Calculated properties

Within ωB97M-V//ωB97X-D3(BJ), the reaction SiHFCl(g) + e⁻ → SiHCl(g) + F⁻(g) (remark: not checked against measurements) is found to have a thermochemical threshold energy at 0 K of 1.64 eV. Within r²SCAN, C substituting for Si at the (112)[1-10] symmetric tilt grain boundary in C11b WSi2 (one solute atom per 0.82 nm²) (remark: not checked against measurements) is found to have a Rice-Wang change in the work of separation per solute atom (negative if embrittling) (solute at its most stable site on either fracture surface) of 0.81 eV, a change in the work of separation per area (solute at its most stable site on either fracture surface) of 0.16 J/m² and a free-surface segregation energy from a substitutional site in bulk WSi2 (negative if bound) (solute at its most stable site on either fracture surface) of -2.27 eV.